formula & system & functional & remark & ¹¹⁵In nuclear quadrupole coupling constant (C_Q) [MHz] & electric field gradient asymmetry parameter \\
\hline
amorphous InGaZnO4 & In atom (neighbours O at 2.03, 2.10, 2.15, 2.40 and 2.53 Å; H at 1.92 Å; nearest metal Zn at 3.00 Å; 1.92 Å from the defect) at interstitial H (charge -1; as H on metal; nearest metals In at 1.9 Å, In at 2.0 Å, Zn at 3.3 Å, Zn at 3.3 Å and Ga at 3.3 Å) & LAK on r²SCAN geometries & such values missed their lab check, which had only other elements; a learned potential made the glass; usually not the lowest form at this charge & -260 & 0.36 \\